Simulation summary

CaUZr22O24N16 (Pmm2) by r2SCANh -> heat of formation -2.9 eV per atom